Calculated properties

optB88-vdW predicts that the (100) surface of CuSe2 [Pnnm] (5.0 Å film) has a work function of 5.23 eV.
PBEsol predicts that the (100) surface of TiPtSi2 [Pmn21] (4.0 Å film) has a work function of 4.68 eV.